Computed values

With HSE06, we obtain for rhombohedral ordered InP$_{0.75}$Sb$_{0.25}$ (R3m) (constrained to the In$_4$P$_3$As lattice) a computed band gap of 0.18 eV. With HSE06+D3(BJ), we obtain for rhombohedral La$_2$Te$_2$S (R$\bar{3}$m) a computed band gap of 1.31 eV.